Compound	Space group	System	Functional	Remark	Result
LaCu2Si2	I4/mmm, tetragonal	monocrystalline with (111) top facet, current flow along [1-10], zero surface specularity	r2SCAN + a Boltzmann size-effect model	not checked against measurements; its bulk resistivity comes from a calculation that missed its lab check	square-wire resistivity at 295 K (5 nm wide) 37.8 μΩ cm; square-wire resistivity at 295 K (10 nm wide) 25.5 μΩ cm; square-wire resistivity at 295 K (20 nm wide) 19.2 μΩ cm
LiRh3	Imm2, orthorhombic	monocrystalline with (011) top facet, current flow along [100], zero surface specularity	r2SCAN + a Boltzmann size-effect model	not checked against measurements; its bulk resistivity comes from a calculation that missed its lab check	square-wire resistivity at 295 K (5 nm wide) 12.0 μΩ cm; square-wire resistivity at 295 K (10 nm wide) 9.79 μΩ cm; square-wire resistivity at 295 K (20 nm wide) 8.62 μΩ cm
Ni3Sn4	C2/m, monoclinic	orientation-averaged, single crystal, diffuse surface scattering (p = 0)	RPBE + a Boltzmann size-effect model	not checked against measurements; its bulk resistivity comes from a calculation that missed its lab check	square-wire resistivity at 295 K (5 nm wide) 52.4 μΩ cm; square-wire resistivity at 295 K (10 nm wide) 34.9 μΩ cm; square-wire resistivity at 295 K (20 nm wide) 26.1 μΩ cm; square-wire resistivity at 295 K (50 nm wide) 21.0 μΩ cm